bare amorphous InGaZnO4, surface Ga atom (bonded to 3 O, and to O of the adsorbate; 2.0 Å below the adsorbate-free surface's top heavy atom) beside intact adsorbed CO2, coverage 0.86 per nm²
functional: HSE06 ΔSCF on r2SCAN+rVV10 geometries
remark: its lab check passed, but had no case like this; one small patch, and a learned potential made the glass; its calibration, in a metal, may not carry over; a bond of the surface opens
Ga 2p3/2 XPS binding energy referred to the vacuum level of the surface before adsorption and calibrated to a single measured peak: 1123.69 eV